According to HSE06 ΔSCF on r2SCAN+rVV10 geometries, a surface Al atom (bonded to 3 O, and to F of the adsorbate; 2.8 Å below the adsorbate-free surface's top heavy atom) beside reacted XeF2 (split into Xe (with no bond to the surface) and 2 × F (on Al)) on amorphous Al2O3 with 7.2 F per nm² (coverage 0.90 per nm²) (remark: its lab check passed, but had no case like this; one small patch, and a learned potential made the glass; the surface is metastable, as it has a lower form; other products may be lower) has a core-level Al 2p3/2 binding-energy shift (relative to the substrate's own line) of 1.03 eV.
At the PBEsol ΔSCF on r2SCAN+rVV10 geometries level, a surface Al atom (bonded to 6 Ru and 3 Al, and to Ti of the adsorbate; 0.2 Å below the adsorbate-free surface's top heavy atom; one of 2 alike) beside intact adsorbed TiI4 on bare RuAl (110) substrate (coverage 1.00 per nm²) (remark: its lab check passed, but had no case like this; partly dissociated, with a bond stretched by over 18%; at best metastable, as a reacted form is lower) shows a core-level Al 2p3/2 binding-energy shift (relative to the substrate's own line) of -0.05 eV.
According to RPBE ΔSCF on r2SCAN+rVV10 geometries, a surface Al atom (bonded to 6 Ni and 4 Al, and to N of the adsorbate; 0.1 Å above the adsorbate-free surface's top heavy atom) beside intact adsorbed N2O on bare NiAl (110) substrate (coverage 1.08 per nm²) (remark: its lab check passed, but had no case like this; at best metastable, as a reacted form is lower) has a core-level Al 2p3/2 binding-energy shift (relative to the substrate's own line) of 0.25 eV.
At the PBEsol ΔSCF on r2SCAN+rVV10 geometries level, a surface Al atom (bonded to 3 N, and to Br of the adsorbate; 0.1 Å below the adsorbate-free surface's top heavy atom) beside intact adsorbed HBr on bare AlN (10-10) substrate (coverage 1.08 per nm²) (remark: its lab check passed, but had no case like this; at best metastable, as a reacted form is lower) shows a core-level Al 2p3/2 binding-energy shift (relative to the substrate's own line) of 0.63 eV.